Calculated properties

Ti4N2PSb (P-6m2, No. 187); v2-sregTM; N(E) within ~0.4 eV of E_F: 0.546 states/eV per atom
Ca2Pd3AgAs4 (P-4m2, No. 115), magnesium substitutional on silver, site fraction 1/4; SG4; N(E) within ~0.4 eV of E_F: 0.348 states/eV per atom
ordered La4As2.5P0.5 (I-4, No. 82), neutral arsenic vacancy (site 2 of 2), 28-atom simulation cell; DFT-PBEsol; N(E) within ~0.4 eV of E_F: 0.890 states/eV per atom
FePd2Au (P4/mmm, No. 123); MS-B86bl; N(E) within ~0.4 eV of E_F: 0.625 states/eV per atom; degree of spin polarisation around E_F: -54.13 %; highest spin magnetic moment among all atomic sites: 3.229 μB
Ca3Mg2Ag (P4/mmm, No. 123); mTASK; N(E) within ~0.4 eV of E_F: 0.590 states/eV per atom
Co2PtNi6 (C2/m, No. 12); DFT-HSE06; N(E) within ~0.4 eV of E_F: 0.315 states/eV per atom; degree of spin polarisation around E_F: -33.20 %; highest spin magnetic moment among all atomic sites: 2.143 μB
HfNi11P (C2/m, No. 12), neutral nickel vacancy (next to 8 Ni and 2 P), 26-atom simulation cell; DFT-HSE06; N(E) within ~0.4 eV of E_F: 0.620 states/eV per atom
TiNi4Al5 (P4/mmm, No. 123), silver substitutional on nickel (site 2 of 2), site fraction 1/16; rMS-RPBEl; N(E) within ~0.4 eV of E_F: 0.478 states/eV per atom
MoPd9Ag2 (P4/mmm, No. 123), neutral palladium vacancy (site 2 of 4), 24-atom simulation cell; DFT-PBEsol; N(E) within ~0.4 eV of E_F: 0.955 states/eV per atom
Hf2ZrNbS8 (Pm), neutral S vacancy (site 5 of 8), 24-atom cell; HISS; N(E) within ~0.4 eV of E_F: 0.302 states/eV per atom
CoNiSi4 (Pmmn, No. 59); DFT-r2SCAN; N(E) within ~0.4 eV of E_F: 0.182 states/eV per atom
Ti2TaB6 (P6/mmm, No. 191), carbon substitutional on boron, site fraction 1/18; BEEF-vdW; N(E) within ~0.4 eV of E_F: 0.254 states/eV per atom
Pd7B3 (P63mc), neutral B vacancy, 40-atom cell; DFT-HSE06; N(E) within ~0.4 eV of E_F: 0.271 states/eV per atom
TaWMo2N4 (C2, No. 5), neutral tungsten on the molybdenum site (site 1 of 2), 24-atom simulation cell; rev-vdW-DF2; N(E) within ~0.4 eV of E_F: 0.512 states/eV per atom
Co4GaSe8 (I-4m2, No. 119), tellurium substitutional on selenium (4-fold site), site fraction 1/16; DFT-PBEsol; N(E) within ~0.4 eV of E_F: 0.566 states/eV per atom
Zr4ZnN3 (P63/mmc, No. 194), neutral zinc self-interstitial, 48-atom simulation cell; DFT-r2SCAN; N(E) within ~0.4 eV of E_F: 0.304 states/eV per atom